Relaxed structures from a DFT study of Ca on Ga's site at the threading edge (a-type) dislocation in GaN (P63mc)

They can include metastable forms and reference structures, such as a clean host or a free molecule. Learned potentials proposed many of the starting structures, and made any amorphous part.

The defect in the dipole's cell (CaGa339N340, charge -1), relaxed in r2SCAN:
680
Lattice="27.1054 0 -0.0001 1.511 27.6512 -0.0001 0 0 10.3674" pbc="T T T"
Ga 16.178 1.625 0
Ga 22.871 1.616 0
Ga 12.814 1.773 -0.001
Ga 26.253 1.76 -0.001
Ga 2.558 1.94 0
Ga 9.423 1.95 -0.001
Ga 4.122 4.737 0.002
Ga 7.865 4.754 0.002
Ga 19.522 7.014 0
Ga 22.719 7.037 -0.001
Ga 16.334 7.076 -0.001
Ga 17.975 9.809 0.003
Ga 21.074 9.776 0.003
Ga 14.911 9.944 0.003
Ga 24.164 9.854 0.004
Ga 27.194 10.047 0.003
Ga 11.895 10.13 0.003
Ga 19.52 12.549 0.003
Ga 22.578 12.571 0.003
Ga 16.497 12.694 0.002
Ga 25.587 12.767 0.002
Ga 13.5 12.892 0.003
Ga 1.446 13.053 0.002
Ga 10.526 13.121 0.003
Ga 4.452 13.263 0.002
Ga 7.514 13.284 0.003
Ga 21.038 15.269 -0.001
Ga 18.053 15.426 0
Ga 24.018 15.471 0
Ga 15.072 15.654 0.002
Ga 26.987 15.757 0.002
Ga 12.077 15.858 0.004
Ga 2.898 15.969 0.004
Ga 9.046 16.011 0.005
Ga 5.97 16.052 0.004
Ga 16.709 18.392 0.006
Ga 25.351 18.453 0.007
Ga 13.689 18.598 0.003
Ga 1.282 18.676 0.004
Ga 10.618 18.744 0.004
Ga 4.382 18.792 0.004
Ga 7.506 18.813 0.004
Ga 9.111 21.541 0.001
Ga 5.896 21.557 0
Ga 14.098 24.082 -0.001
Ga 27.991 24.107 0
Ga 4.211 24.247 -0.001
Ga 10.791 24.23 -0.001
Ga 7.505 24.287 -0.001
Ga 2.45 26.849 -0.001
Ga 12.545 26.845 -0.001
N 17.977 9.817 1.948
N 21.077 9.782 1.947
N 24.17 9.861 1.947
N 14.906 9.955 1.95
N 11.877 10.144 1.948
N 27.211 10.055 1.946
N 3.036 10.375 1.927
N 8.942 10.418 1.928
N 5.988 10.649 1.904
N 19.526 12.563 1.938
N 22.572 12.585 1.938
N 16.502 12.704 1.943
N 25.582 12.775 1.941
N 13.507 12.912 1.947
N 1.438 13.064 1.94
N 10.532 13.133 1.942
N 4.439 13.291 1.933
N 7.526 13.312 1.933
N 21.036 15.297 1.92
N 18.045 15.429 1.933
N 24.023 15.473 1.932
N 15.078 15.678 1.946
N 26.978 15.776 1.943
N 12.084 15.875 1.945
N 2.889 15.986 1.942
N 9.056 16.028 1.943
N 5.971 16.066 1.943
N 19.57 18.11 1.905
N 22.488 18.128 1.905
N 16.682 18.429 1.942
N 25.374 18.488 1.942
N 13.676 18.616 1.945
N 1.292 18.69 1.944
N 4.387 18.798 1.947
N 7.51 18.819 1.948
N 10.618 18.754 1.947
N 18.567 21.147 1.942
N 23.485 21.17 1.941
N 15.471 21.296 1.945
N 26.598 21.338 1.945
N 19.521 1.53 1.961
N 16.183 1.593 1.967
N 22.866 1.58 1.967
N 26.259 1.734 1.964
N 12.809 1.752 1.964
N 2.564 1.917 1.967
N 9.416 1.931 1.967
N 5.994 2.093 1.974
N 17.88 4.279 1.96
N 21.165 4.266 1.96
N 24.477 4.341 1.962
N 14.582 4.376 1.963
N 0.734 4.501 1.965
N 11.238 4.54 1.965
N 4.169 4.712 1.973
N 7.816 4.73 1.974
N 19.524 7.011 1.955
N 22.733 7.033 1.956
N 16.322 7.076 1.956
N 25.956 7.149 1.957
N 13.119 7.215 1.958
N 2.094 7.364 1.955
N 9.891 7.415 1.956
N 5.212 7.797 1.954
N 6.78 7.807 1.955
N 12.302 21.447 1.952
N 2.69 21.483 1.952
N 9.109 21.538 1.954
N 5.902 21.551 1.953
N 17.486 23.882 1.974
N 24.584 23.898 1.974
N 14.112 24.066 1.961
N 27.979 24.086 1.961
N 4.209 24.228 1.96
N 10.796 24.215 1.96
N 7.506 24.273 1.96
N 19.343 26.46 1.973
N 22.721 26.46 1.973
N 15.924 26.643 1.962
N 26.157 26.644 1.962
N 2.453 26.821 1.963
N 12.543 26.821 1.963
N 5.834 26.974 1.966
N 9.175 26.974 1.966
N 21.03 23.616 2.167
Ga 19.913 19.943 2.481
Ga 22.142 19.961 2.481
Ga 17.848 0.665 2.588
Ga 21.194 0.664 2.588
Ga 14.467 0.827 2.592
Ga 24.59 0.825 2.592
Ga 0.891 1.005 2.593
Ga 11.081 1.007 2.593
Ga 4.309 1.175 2.591
Ga 7.678 1.177 2.591
Ga 16.215 3.436 2.593
Ga 19.52 3.373 2.591
Ga 22.832 3.422 2.593
Ga 12.879 3.59 2.593
Ga 26.187 3.568 2.593
Ga 2.484 3.755 2.598
Ga 9.497 3.772 2.597
Ga 5.994 3.97 2.598
Ga 17.909 6.12 2.593
Ga 21.135 6.105 2.593
Ga 14.685 6.217 2.594
Ga 24.374 6.178 2.594
Ga 0.528 6.335 2.593
Ga 11.449 6.378 2.593
Ga 3.817 6.533 2.595
Ga 8.175 6.554 2.596
Ga 19.52 8.848 2.596
Ga 16.402 8.916 2.597
Ga 22.649 8.87 2.596
Ga 25.756 8.983 2.598
Ga 13.324 9.057 2.598
Ga 1.7 9.187 2.599
Ga 10.291 9.245 2.599
Ga 4.611 9.552 2.593
Ga 7.378 9.569 2.593
Ga 17.98 11.65 2.596
Ga 21.057 11.611 2.595
Ga 24.13 11.693 2.596
Ga 14.946 11.798 2.596
Ga 27.151 11.897 2.595
Ga 11.945 11.995 2.595
Ga 3.008 12.195 2.595
Ga 8.973 12.238 2.595
Ga 5.988 12.404 2.595
Ga 19.512 14.382 2.591
Ga 22.573 14.403 2.591
Ga 16.499 14.539 2.593
Ga 25.581 14.608 2.592
Ga 13.522 14.761 2.594
Ga 1.44 14.895 2.595
Ga 10.528 14.966 2.595
Ga 4.448 15.095 2.597
Ga 7.507 15.117 2.597
Ga 21.036 17.098 2.573
Ga 18.057 17.251 2.586
Ga 24.013 17.294 2.586
Ga 15.123 17.526 2.594
Ga 26.944 17.614 2.594
Ga 12.11 17.714 2.594
Ga 2.865 17.81 2.595
Ga 5.953 17.887 2.595
Ga 9.05 17.853 2.595
Ga 16.966 20.26 2.587
Ga 25.097 20.311 2.587
Ga 1.127 20.517 2.587
Ga 13.847 20.451 2.586
Ga 4.312 20.627 2.59
Ga 7.503 20.649 2.591
Ga 10.685 20.586 2.59
Ga 19.174 22.919 2.616
Ga 22.89 22.938 2.616
Ga 15.747 23.12 2.581
Ga 26.332 23.157 2.582
Ga 2.573 23.313 2.588
Ga 12.421 23.28 2.587
Ga 5.867 23.385 2.59
Ga 9.139 23.373 2.589
Ga 21.031 25.512 2.609
Ga 17.593 25.717 2.58
Ga 24.478 25.73 2.58
Ga 14.198 25.899 2.588
Ga 27.893 25.915 2.588
Ga 4.171 26.067 2.59
Ga 7.505 26.115 2.59
Ga 10.832 26.056 2.589
N 17.912 6.128 4.547
N 21.128 6.115 4.547
N 14.709 6.22 4.546
N 24.35 6.186 4.546
N 0.448 6.327 4.543
N 11.533 6.367 4.543
N 3.561 6.493 4.524
N 8.437 6.512 4.524
N 19.516 8.844 4.54
N 16.404 8.907 4.541
N 22.643 8.865 4.54
N 13.341 9.043 4.54
N 25.741 8.972 4.538
N 1.662 9.168 4.534
N 10.332 9.223 4.536
N 4.539 9.538 4.505
N 7.453 9.554 4.505
N 17.969 11.632 4.535
N 21.056 11.596 4.534
N 24.139 11.675 4.534
N 14.939 11.781 4.538
N 27.157 11.881 4.535
N 11.941 11.975 4.539
N 3.005 12.19 4.526
N 8.978 12.232 4.527
N 5.989 12.368 4.515
N 19.5 14.351 4.523
N 22.588 14.373 4.523
N 16.493 14.525 4.532
N 25.59 14.596 4.531
N 13.513 14.74 4.538
N 1.448 14.884 4.533
N 10.52 14.953 4.536
N 4.455 15.078 4.531
N 7.5 15.099 4.531
N 21.038 17.018 4.491
N 18.082 17.246 4.516
N 23.991 17.29 4.516
N 15.138 17.509 4.538
N 26.93 17.603 4.536
N 12.113 17.701 4.54
N 2.862 17.8 4.538
N 9.046 17.842 4.539
N 5.951 17.879 4.539
N 20.243 19.86 4.532
N 21.818 19.872 4.532
N 17.107 20.241 4.54
N 24.959 20.296 4.54
N 13.888 20.444 4.546
N 28.193 20.514 4.545
N 4.301 20.629 4.545
N 10.694 20.584 4.546
N 7.501 20.65 4.546
N 15.751 23.125 4.549
N 26.328 23.167 4.548
N 17.588 25.748 4.55
N 24.483 25.765 4.549
N 17.841 0.705 4.556
N 21.201 0.706 4.556
N 14.463 0.856 4.555
N 24.593 0.859 4.555
N 0.892 1.035 4.557
N 11.079 1.033 4.557
N 4.314 1.209 4.562
N 7.673 1.208 4.562
N 19.519 3.397 4.553
N 22.832 3.448 4.553
N 16.214 3.459 4.554
N 12.885 3.607 4.554
N 26.181 3.59 4.554
N 2.472 3.77 4.561
N 9.51 3.784 4.562
N 5.995 4.031 4.574
N 19.17 22.938 4.599
N 22.896 22.959 4.598
N 2.571 23.328 4.55
N 12.422 23.29 4.551
N 5.866 23.399 4.55
N 9.138 23.384 4.55
N 21.032 25.596 4.603
N 14.195 25.922 4.554
N 27.895 25.944 4.553
N 4.176 26.094 4.555
N 7.504 26.136 4.555
N 10.826 26.079 4.555
Ga 4.885 7.714 5.089
Ga 7.111 7.729 5.09
Ga 19.521 1.548 5.184
Ga 16.186 1.613 5.182
Ga 22.862 1.604 5.182
Ga 12.817 1.771 5.183
Ga 26.25 1.757 5.183
Ga 2.556 1.938 5.183
Ga 9.425 1.948 5.183
Ga 5.995 2.124 5.181
Ga 17.882 4.29 5.182
Ga 21.162 4.278 5.182
Ga 14.591 4.386 5.181
Ga 24.466 4.356 5.181
Ga 0.711 4.512 5.179
Ga 11.262 4.546 5.179
Ga 4.121 4.737 5.186
Ga 7.866 4.754 5.186
Ga 19.522 7.013 5.183
Ga 22.719 7.036 5.183
Ga 16.335 7.075 5.183
Ga 25.91 7.148 5.182
Ga 13.167 7.211 5.181
Ga 1.945 7.354 5.182
Ga 10.042 7.401 5.182
Ga 17.975 9.809 5.187
Ga 21.074 9.775 5.187
Ga 14.912 9.944 5.186
Ga 24.164 9.853 5.187
Ga 27.194 10.047 5.187
Ga 11.896 10.13 5.187
Ga 3.013 10.374 5.182
Ga 8.969 10.415 5.183
Ga 5.99 10.573 5.171
Ga 19.519 12.548 5.187
Ga 22.578 12.57 5.187
Ga 16.497 12.695 5.186
Ga 25.587 12.768 5.186
Ga 13.501 12.894 5.186
Ga 1.444 13.056 5.185
Ga 10.527 13.122 5.186
Ga 4.452 13.264 5.186
Ga 7.514 13.284 5.186
Ga 21.038 15.265 5.183
Ga 18.053 15.427 5.184
Ga 24.018 15.472 5.184
Ga 15.077 15.661 5.185
Ga 26.982 15.765 5.185
Ga 12.079 15.861 5.188
Ga 2.896 15.971 5.188
Ga 9.046 16.012 5.188
Ga 5.969 16.053 5.188
Ga 19.648 18.104 5.179
Ga 22.415 18.122 5.18
Ga 16.726 18.413 5.184
Ga 25.333 18.475 5.185
Ga 13.696 18.602 5.187
Ga 1.275 18.681 5.188
Ga 10.621 18.745 5.188
Ga 4.38 18.793 5.187
Ga 7.506 18.813 5.187
Ga 18.832 21.106 5.174
Ga 23.227 21.13 5.175
Ga 15.561 21.286 5.181
Ga 26.513 21.333 5.181
Ga 12.33 21.446 5.182
Ga 2.662 21.488 5.182
Ga 9.114 21.541 5.184
Ga 5.894 21.557 5.184
Ga 21.033 23.705 5.222
Ga 17.496 23.902 5.173
Ga 24.574 23.922 5.173
Ga 14.128 24.079 5.178
Ga 27.963 24.103 5.179
Ga 4.203 24.245 5.182
Ga 10.8 24.229 5.182
Ga 7.505 24.286 5.182
Ga 19.336 26.495 5.185
Ga 22.728 26.498 5.185
Ga 15.935 26.663 5.182
Ga 26.145 26.669 5.183
Ga 2.446 26.846 5.183
Ga 12.548 26.841 5.183
Ga 5.836 26.997 5.182
Ga 9.173 26.995 5.182
N 16.181 1.596 7.147
N 22.869 1.584 7.147
N 26.261 1.736 7.147
N 12.807 1.754 7.147
N 17.88 4.279 7.144
N 21.165 4.266 7.144
N 24.477 4.342 7.145
N 14.581 4.377 7.145
N 0.735 4.502 7.148
N 11.238 4.54 7.149
N 19.524 7.011 7.139
N 22.733 7.033 7.139
N 16.322 7.076 7.14
N 25.957 7.149 7.14
N 13.118 7.216 7.141
N 2.094 7.364 7.138
N 9.89 7.415 7.139
N 5.212 7.797 7.138
N 6.78 7.807 7.139
N 17.977 9.817 7.132
N 21.077 9.782 7.131
N 24.17 9.861 7.131
N 14.906 9.955 7.133
N 11.876 10.144 7.132
N 27.211 10.055 7.129
N 3.036 10.375 7.111
N 8.942 10.418 7.111
N 5.988 10.649 7.088
N 19.526 12.563 7.122
N 22.572 12.585 7.122
N 16.502 12.704 7.127
N 25.582 12.776 7.125
N 13.507 12.911 7.13
N 1.438 13.063 7.123
N 10.532 13.133 7.125
N 4.439 13.29 7.117
N 7.526 13.312 7.117
N 21.036 15.298 7.104
N 18.045 15.43 7.116
N 24.023 15.473 7.116
N 15.078 15.676 7.128
N 26.979 15.774 7.125
N 12.084 15.875 7.129
N 2.889 15.985 7.126
N 9.056 16.028 7.127
N 5.971 16.065 7.126
N 19.571 18.115 7.093
N 22.487 18.133 7.094
N 16.678 18.424 7.12
N 25.378 18.483 7.119
N 13.675 18.614 7.129
N 1.294 18.689 7.127
N 4.388 18.798 7.13
N 7.51 18.819 7.131
N 10.617 18.754 7.131
N 18.552 21.116 7.09
N 23.499 21.14 7.091
N 15.467 21.295 7.131
N 26.602 21.338 7.131
N 12.3 21.447 7.134
N 2.692 21.483 7.134
N 9.108 21.538 7.137
N 5.902 21.551 7.137
N 17.438 23.901 7.125
N 24.631 23.918 7.124
N 14.102 24.069 7.138
N 27.988 24.088 7.137
N 4.211 24.229 7.141
N 10.793 24.216 7.142
N 7.506 24.273 7.143
N 19.319 26.471 7.146
N 22.746 26.472 7.145
N 15.918 26.647 7.147
N 26.163 26.648 7.146
N 2.455 26.822 7.145
N 12.54 26.822 7.146
N 5.835 26.975 7.149
N 9.175 26.975 7.149
N 19.521 1.528 7.15
N 2.565 1.917 7.15
N 9.416 1.932 7.151
N 5.994 2.094 7.157
N 4.169 4.712 7.157
N 7.816 4.731 7.158
N 21.034 23.641 7.231
Ga 19.912 19.95 7.68
Ga 22.143 19.968 7.68
Ga 17.84 0.671 7.782
Ga 21.202 0.671 7.782
Ga 14.464 0.831 7.775
Ga 24.593 0.829 7.776
Ga 0.893 1.006 7.777
Ga 11.079 1.008 7.776
Ga 4.309 1.176 7.774
Ga 7.678 1.177 7.774
Ga 16.213 3.439 7.776
Ga 19.52 3.374 7.777
Ga 22.834 3.424 7.777
Ga 12.878 3.591 7.777
Ga 26.188 3.57 7.777
Ga 2.484 3.755 7.781
Ga 9.497 3.772 7.781
Ga 5.994 3.971 7.782
Ga 17.909 6.12 7.778
Ga 21.135 6.105 7.777
Ga 14.685 6.218 7.777
Ga 24.374 6.179 7.777
Ga 0.529 6.335 7.777
Ga 11.448 6.379 7.777
Ga 3.817 6.533 7.778
Ga 8.175 6.554 7.779
Ga 19.52 8.848 7.78
Ga 16.403 8.916 7.781
Ga 22.649 8.87 7.78
Ga 25.756 8.983 7.782
Ga 13.324 9.057 7.781
Ga 1.7 9.187 7.783
Ga 10.291 9.245 7.783
Ga 4.611 9.552 7.777
Ga 7.378 9.569 7.776
Ga 17.98 11.65 7.78
Ga 21.057 11.611 7.779
Ga 24.13 11.693 7.779
Ga 14.946 11.798 7.78
Ga 27.151 11.897 7.778
Ga 11.945 11.995 7.779
Ga 3.008 12.195 7.779
Ga 8.973 12.238 7.779
Ga 5.988 12.404 7.779
Ga 19.512 14.382 7.775
Ga 22.573 14.404 7.775
Ga 16.499 14.539 7.776
Ga 25.581 14.608 7.776
Ga 13.521 14.759 7.777
Ga 1.441 14.893 7.778
Ga 10.527 14.965 7.779
Ga 4.448 15.095 7.781
Ga 7.507 15.116 7.781
Ga 21.036 17.1 7.757
Ga 18.057 17.252 7.769
Ga 24.013 17.295 7.77
Ga 15.121 17.522 7.775
Ga 26.946 17.61 7.776
Ga 12.109 17.713 7.777
Ga 2.867 17.809 7.779
Ga 5.954 17.887 7.779
Ga 9.05 17.852 7.779
Ga 16.954 20.247 7.767
Ga 25.108 20.298 7.768
Ga 13.841 20.449 7.769
Ga 1.133 20.514 7.77
Ga 4.314 20.626 7.773
Ga 7.503 20.648 7.775
Ga 10.683 20.586 7.773
Ga 19.019 22.888 7.765
Ga 23.041 22.912 7.765
Ga 15.718 23.121 7.77
Ga 26.359 23.159 7.77
Ga 2.579 23.313 7.77
Ga 12.414 23.281 7.769
Ga 5.869 23.386 7.772
Ga 9.138 23.373 7.772
Ga 21.032 25.585 7.779
Ga 17.58 25.723 7.778
Ga 24.491 25.736 7.779
Ga 14.192 25.901 7.773
Ga 27.898 25.917 7.773
Ga 4.173 26.067 7.773
Ga 7.505 26.115 7.773
Ga 10.83 26.056 7.773
N 17.819 0.736 9.745
N 21.223 0.737 9.745
N 14.457 0.862 9.739
N 24.6 0.865 9.739
N 0.896 1.038 9.74
N 11.076 1.036 9.741
N 4.315 1.21 9.745
N 7.672 1.21 9.745
N 19.519 3.403 9.737
N 16.208 3.469 9.737
N 22.839 3.458 9.737
N 12.883 3.61 9.738
N 26.183 3.593 9.738
N 2.473 3.772 9.745
N 9.509 3.785 9.745
N 17.912 6.13 9.731
N 21.129 6.117 9.731
N 14.707 6.223 9.73
N 24.352 6.19 9.729
N 0.449 6.329 9.726
N 11.532 6.368 9.727
N 3.562 6.493 9.707
N 8.437 6.512 9.708
N 19.517 8.845 9.724
N 16.404 8.908 9.724
N 22.643 8.866 9.723
N 13.34 9.043 9.723
N 25.742 8.973 9.722
N 1.662 9.168 9.718
N 10.332 9.223 9.72
N 4.54 9.537 9.689
N 7.453 9.554 9.689
N 17.969 11.633 9.719
N 21.056 11.597 9.718
N 24.139 11.676 9.718
N 14.938 11.781 9.721
N 27.158 11.881 9.719
N 11.94 11.973 9.722
N 3.006 12.188 9.71
N 8.978 12.231 9.711
N 5.99 12.368 9.699
N 19.501 14.352 9.707
N 22.587 14.374 9.706
N 16.492 14.524 9.716
N 25.591 14.595 9.714
N 13.509 14.736 9.722
N 1.452 14.878 9.716
N 10.519 14.952 9.719
N 4.456 15.076 9.714
N 7.5 15.098 9.715
N 21.038 17.023 9.674
N 18.08 17.244 9.7
N 23.993 17.288 9.7
N 15.126 17.496 9.72
N 26.943 17.589 9.718
N 12.107 17.698 9.723
N 2.868 17.796 9.721
N 9.044 17.841 9.723
N 5.952 17.878 9.722
N 20.227 19.878 9.728
N 21.826 19.892 9.729
N 17.056 20.201 9.725
N 25.01 20.256 9.725
N 13.869 20.437 9.728
N 28.211 20.507 9.727
N 4.307 20.627 9.729
N 7.501 20.649 9.729
N 10.688 20.582 9.729
N 18.868 22.838 9.671
N 23.196 22.866 9.671
N 15.683 23.126 9.736
N 26.394 23.168 9.735
N 2.59 23.328 9.733
N 12.401 23.29 9.734
N 5.87 23.399 9.733
N 9.134 23.384 9.734
N 17.578 25.748 9.745
N 21.033 25.778 9.697
N 24.494 25.766 9.745
N 14.186 25.926 9.738
N 27.904 25.948 9.738
N 4.179 26.095 9.739
N 7.504 26.137 9.738
N 10.823 26.081 9.739
N 5.995 4.032 9.758
Ca 21.028 23.515 10.192
Ga 4.885 7.714 10.273
Ga 7.111 7.729 10.274
Ga 19.521 1.549 10.36
Ga 5.995 2.125 10.364
Ga 17.881 4.291 10.365
Ga 21.163 4.28 10.365
Ga 14.588 4.391 10.365
Ga 24.469 4.361 10.365
Ga 0.712 4.513 10.363
Ga 11.26 4.548 10.363
Ga 13.166 7.213 10.365
Ga 25.911 7.151 10.365
Ga 1.946 7.354 10.366
Ga 10.042 7.402 10.366
Ga 3.013 10.373 10.366
Ga 8.968 10.415 10.366
Ga 5.99 10.573 10.355
Ga 19.645 18.108 10.359
Ga 22.416 18.128 10.36
Ga 18.731 21.088 10.366
Ga 23.327 21.115 10.365
Ga 15.533 21.283 10.36
Ga 26.539 21.33 10.361
Ga 12.32 21.446 10.366
Ga 2.671 21.487 10.366
Ga 17.429 23.887 10.365
Ga 24.64 23.908 10.365
Ga 19.355 26.513 10.359
Ga 22.71 26.515 10.359
Ga 15.931 26.667 10.365
Ga 26.149 26.673 10.365
Ga 5.837 26.998 10.366
Ga 9.172 26.996 10.366
